Computed values

tetragonal AgAl3(100) surface (#129), 5.7 Å film / GGA-PBEsol / work function φ 4.18 eV
V4Cr3 (Cm), (010) surface, 5.8 Å film / MS-PBEl / work function φ 3.84 eV
tetragonal Zr4NiZn3(110) surface (#123), 11.5 Å film / HISS / work function φ 4.18 eV
AuBi, (10-10)-oriented slab, about 12 Å thick, with Pb for the outermost Bi / HISS / work function φ 3.96 eV